Simulation summary

Pt on Ga's site in zinc-blende GaP [F-43m] (in its lowest form at each charge) was studied in hybrid DFT (HSE06) (remark: the spin is unsure; it may have changed its form; not checked against measurements), where its CTL (+1/0) from the valence band edge at +1% strain, [110] uniaxial loading, most favourable orientation equals 0.359 eV.